{"compound": "MnSiN2", "space_group": "Pna2_1, orthorhombic", "method": "r²SCAN", "largest atomic moment [μB]": 3.87, "magnetisation [T]": 0.00, "lead of parallel spins over the best other order [meV per magnetic atom]": -264}
{"compound": "BaCrO3", "space_group": "P4/mbm, tetragonal", "method": "r²SCAN", "largest atomic moment [μB]": 1.62, "magnetisation [T]": 0.00}
{"compound": "Y2Ni2S5", "space_group": "Cmcm, orthorhombic", "method": "r²SCAN+rVV10", "largest atomic moment [μB]": 1.40, "magnetisation [T]": 0.00, "lead of parallel spins over the best other order [meV per magnetic atom]": -28}
{"compound": "Ti3MnC2", "space_group": "P6_3/mmc, hexagonal", "method": "r²SCAN", "largest atomic moment [μB]": 3.89, "magnetisation [T]": 0.00, "size of the spin polarisation at Fermi level [%]": 0.00, "lead of parallel spins over the best other order [meV per magnetic atom]": -27}
{"compound": "ZrCo2", "space_group": "P63/mmc", "method": "r²SCAN", "largest atomic moment [μB]": 1.63, "magnetisation [T]": 0.64, "size of the spin polarisation at Fermi level [%]": 37, "lead of parallel spins over the best other order [meV per magnetic atom]": 4.1}
{"compound": "Ni9Ge", "space_group": "P4/mmm", "method": "r²SCAN", "remark": "the magnetic order is undecided", "largest atomic moment [μB]": 0.83, "magnetisation [T]": 0.00, "size of the spin polarisation at Fermi level [%]": 0.00, "lead of parallel spins over the best other order [meV per magnetic atom]": -2}
{"compound": "Mg3VO4", "space_group": "P4/mmm, tetragonal", "method": "r²SCAN+U", "largest atomic moment [μB]": 2.17, "magnetisation [T]": 0.00, "lead of parallel spins over the best other order [meV per magnetic atom]": -205}
{"compound": "Ba2Ni17", "space_group": "R-3m", "method": "r²SCAN", "largest atomic moment [μB]": 0.78, "magnetisation [T]": 0.47, "size of the spin polarisation at Fermi level [%]": 72, "lead of parallel spins over the best other order [meV per magnetic atom]": 77}